Simulation summary

Calculations on Pmn21-HfO<sub>2</sub> (polar orthorhombic) as a freestanding (101) slab 6 cation layers thick (hkl for a 3.4 × 5.1 × 3.8 Å cell, adsorbate-free, P+ and P− faces assigned as cut) with PBEsol on r2SCAN+rVV10 geometries (remark: not checked against measurements) yield a polymorph energy of the bulk from which the slab was cut, measured from the monoclinic (P21/c) bulk of 115.1 meV per cation.